compound; symmetry; case; theory; Sommerfeld coefficient γ in r2SCAN, with any correction for spin-orbit coupling [mJ/(mol K²)]
LiMgGe; F-43m; spin-orbit: if heavy; r2SCAN with the coupling to phonons; 5.74
LaRhGa4Ge2; R-3m; spin-orbit: if heavy; r2SCAN with the coupling to phonons; 9.30
Y3ZnS2; Cmcm; spin-orbit: if heavy; r2SCAN with the coupling to phonons; 11.16
SrGa₃Ge; I4mm; -; r2SCAN with the coupling to phonons; 4.16